First-principles data

amorphous In-Ga-Zn oxide (In:Ga:Zn = 5:1:6), In atom (bonded to 6 O; 3.55 Å from the defect) at an O vacancy with one H 2.4 Å away (charge -1; as H on metal; the missing O was bonded to 1 In and 2 Zn; the metals nearest to the vacant site are Zn at 1.5 Å, Zn at 1.6 Å, In at 2.4 Å, Zn at 2.8 Å and Zn at 2.9 Å)
functional: HSE06 on r²SCAN geometries
remark: such values missed their lab check, which had only other elements; a learned potential made the glass; it may ionize in a larger cell; metals trap two of the electrons, and in HSE06 such forms are almost never as stable as charge +1
nuclear quadrupole interaction constant C_Q(¹¹⁵In): -131 MHz